Simulation summary

Task: estimate the rev-vdW-DF2 result for Ni3C (R-3c).
Answer: density of states within about 0.4 eV of the Fermi level 0.618 states/eV per atom